Simulation summary

Calculations on the (10-10) face of PdNi5 intermetallic (space group No. 189) (3.8 Å film) with PBEsol+DMFT yield a maximum dynamically screened moment of a d shell in the paramagnetic state of 0.801 μB, a largest instantaneous d-shell magnetic moment of 1.039 μB and a quasiparticle mass renormalisation of 4.194.
Calculations on the neutral carbon interstitial in TiCuAl6 intermetallic (space group No. 65) (32-atom cell) with PBEsol+DMFT yield a maximum dynamically screened moment of a d shell in the paramagnetic state of 0.192 μB and a largest instantaneous d-shell magnetic moment of 1.682 μB.
With PBEsol+DMFT, we obtain for a neutral iron-site vacancy (next to 8 Fe) in Fe6AlSn intermetallic (space group No. 123) (32-atom cell) a maximum dynamically screened moment of a d shell in the paramagnetic state of 2.388 μB and a largest instantaneous d-shell magnetic moment of 2.641 μB.
Calculations on Co2Cu5 (space group Immm) with PBEsol+DMFT yield a maximum dynamically screened moment of a d shell in the paramagnetic state of 1.105 μB, a largest instantaneous d-shell magnetic moment of 1.639 μB and a quasiparticle mass renormalisation of 3.070.
With PBEsol+DMFT, we obtain for an oxygen-for-fluorine substitution (next to 2 Ni and 1 Zn) in SrNi2ZnF8 (strontium nickel zinc fluoride) (space group No. 65) (1 in 32) a maximum dynamically screened moment of a d shell in the paramagnetic state of 1.940 μB and a largest instantaneous d-shell magnetic moment of 1.955 μB.
Calculations on the (11-20) face of NbInS2 (niobium indium sulfide) (space group No. 187) (4.9 Å film) with PBEsol+DMFT yield a maximum dynamically screened moment of a d shell in the paramagnetic state of 0.140 μB, a largest instantaneous d-shell magnetic moment of 1.661 μB and a quasiparticle mass renormalisation of 1.072.
Calculations on the (001) surface of layered perovskite Sr2RuO4 (space group I4/mmm) (12.7 Å film) with PBEsol+DMFT yield a maximum dynamically screened moment of a d shell in the paramagnetic state of 0.900 μB, a largest instantaneous d-shell magnetic moment of 1.754 μB and a quasiparticle mass renormalisation of 1.994.
With PBEsol+DMFT, we obtain for SrNi3 intermetallic (space group No. 166) a maximum dynamically screened moment of a d shell in the paramagnetic state of 0.292 μB, a largest instantaneous d-shell magnetic moment of 0.979 μB and a quasiparticle mass renormalisation of 2.059.
Calculations on La2FeZnC (lanthanum iron zinc carbide) (space group No. 123) with PBEsol+DMFT yield a maximum dynamically screened moment of a d shell in the paramagnetic state of 0.578 μB and a largest instantaneous d-shell magnetic moment of 1.892 μB.
With PBEsol+DMFT, we obtain for the (001) face of WMo2O6 (tungsten molybdenum oxide) (space group No. 136) (8.1 Å film) a maximum dynamically screened moment of a d shell in the paramagnetic state of 0.396 μB, a largest instantaneous d-shell magnetic moment of 1.702 μB and a quasiparticle mass renormalisation of 1.522.
Calculations on ZrV7C4S4 (space group P-3m1) (middle pair) with PBEsol+DMFT yield a maximum dynamically screened moment of a d shell in the paramagnetic state of 0.268 μB and a largest instantaneous d-shell magnetic moment of 1.822 μB.
With PBEsol+DMFT, we obtain for Co3Pd2Ni3 intermetallic (space group No. 156) a maximum dynamically screened moment of a d shell in the paramagnetic state of 1.331 μB and a largest instantaneous d-shell magnetic moment of 1.796 μB.
Calculations on a platinum-for-vanadium substitution in L10 VIr (space group No. 123) (1 in 16) with PBEsol+DMFT yield a maximum dynamically screened moment of a d shell in the paramagnetic state of 0.620 μB and a largest instantaneous d-shell magnetic moment of 1.901 μB.
With PBEsol+DMFT, we obtain for NbP (space group P21/m) a maximum dynamically screened moment of a d shell in the paramagnetic state of 0.095 μB, a largest instantaneous d-shell magnetic moment of 1.714 μB and a quasiparticle mass renormalisation of 1.083.
Calculations on Co2AlGe (cobalt aluminum germanide) (space group No. 225) with PBEsol+DMFT yield a maximum dynamically screened moment of a d shell in the paramagnetic state of 0.337 μB and a largest instantaneous d-shell magnetic moment of 1.341 μB.
Calculations on a sheet of CuC4N2H4Cl2 with PBEsol+DMFT yield a maximum dynamically screened moment of a d shell in the paramagnetic state of 0.748 μB and a largest instantaneous d-shell magnetic moment of 0.882 μB.
Calculations on Ru2B3 (ruthenium boride) (space group No. 194) with PBEsol+DMFT yield a maximum dynamically screened moment of a d shell in the paramagnetic state of 0.081 μB and a largest instantaneous d-shell magnetic moment of 1.512 μB.
With PBEsol+DMFT, we obtain for Fe2SSe (space group No. 99) a maximum dynamically screened moment of a d shell in the paramagnetic state of 0.363 μB and a largest instantaneous d-shell magnetic moment of 1.850 μB.
Calculations on a slab model of the (100) surface of Y2Ni2Sn intermetallic (about 7 Å thick (on the ordered crystal's own axes), with Ir for the outermost Ni) with PBEsol+DMFT yield a maximum dynamically screened moment of a d shell in the paramagnetic state of 0.085 μB, a largest instantaneous d-shell magnetic moment of 0.994 μB and a quasiparticle mass renormalisation of 1.095.
With PBEsol+DMFT, we obtain for BaTiN2 (space group P4/nmm) a maximum dynamically screened moment of a d shell in the paramagnetic state of 0.062 μB and a largest instantaneous d-shell magnetic moment of 1.382 μB.
Calculations on Sc3Ir2Co (space group P-3m1) with PBEsol+DMFT yield a maximum dynamically screened moment of a d shell in the paramagnetic state of 0.392 μB and a largest instantaneous d-shell magnetic moment of 1.452 μB.
Calculations on Ti substituting for Ta (site 1 of 4) in Ta2CN (space group P-6m2) (4.17% Ti) with PBEsol+DMFT yield a maximum dynamically screened moment of a d shell in the paramagnetic state of 0.148 μB and a largest instantaneous d-shell magnetic moment of 1.472 μB.
Calculations on a copper-for-cobalt substitution (next to 4 Co, 4 Mn and 4 Ni) in Mn2Co3Ni3 intermetallic (space group No. 99) (16.7% Cu) with PBEsol+DMFT yield a maximum dynamically screened moment of a d shell in the paramagnetic state of 2.972 μB and a largest instantaneous d-shell magnetic moment of 3.290 μB.
Calculations on the (111) surface of CrCo3 (space group Pm-3m) (6.0 Å film) with PBEsol+DMFT yield a maximum dynamically screened moment of a d shell in the paramagnetic state of 1.768 μB, a largest instantaneous d-shell magnetic moment of 2.779 μB and a quasiparticle mass renormalisation of 2.092.
With PBEsol+DMFT, we obtain for a carbon-for-nitrogen substitution (site 3 of 6) in Zr3Ti2NbN6 (zirconium titanium niobium nitride) (space group No. 156) (16.7% C) a maximum dynamically screened moment of a d shell in the paramagnetic state of 0.093 μB and a largest instantaneous d-shell magnetic moment of 1.640 μB.
Calculations on AgCrTe2 (silver chromium telluride) (space group No. 166) with PBEsol+DMFT yield a maximum dynamically screened moment of a d shell in the paramagnetic state of 3.399 μB and a largest instantaneous d-shell magnetic moment of 3.603 μB.
With PBEsol+DMFT, we obtain for tetragonal Cr2B a maximum dynamically screened moment of a d shell in the paramagnetic state of 0.208 μB, a largest instantaneous d-shell magnetic moment of 1.910 μB and a quasiparticle mass renormalisation of 1.245.
With PBEsol+DMFT, we obtain for the (001) face of YRuSn2 intermetallic (space group No. 63) (3.7 Å film) a maximum dynamically screened moment of a d shell in the paramagnetic state of 0.206 μB, a largest instantaneous d-shell magnetic moment of 1.509 μB and a quasiparticle mass renormalisation of 1.106.
With PBEsol+DMFT, we obtain for Ru substituting for Fe in Ta3FeS6 (space group P6322) (1 in 4) a maximum dynamically screened moment of a d shell in the paramagnetic state of 0.515 μB and a largest instantaneous d-shell magnetic moment of 1.575 μB.
With PBEsol+DMFT, we obtain for the (110) face of RhCoZnSn intermetallic (space group No. 216) (6.4 Å film) a maximum dynamically screened moment of a d shell in the paramagnetic state of 0.723 μB, a largest instantaneous d-shell magnetic moment of 1.482 μB and a quasiparticle mass renormalisation of 1.930.
With PBEsol+DMFT, we obtain for a phosphorus-for-selenium substitution in MnAgIn2Se4 (manganese silver indium selenide) (space group No. 121) (1 in 16) a maximum dynamically screened moment of a d shell in the paramagnetic state of 4.399 μB and a largest instantaneous d-shell magnetic moment of 4.448 μB.
Calculations on Fe3Ge (iron germanide) (space group No. 223) with PBEsol+DMFT yield a maximum dynamically screened moment of a d shell in the paramagnetic state of 1.698 μB and a largest instantaneous d-shell magnetic moment of 2.304 μB.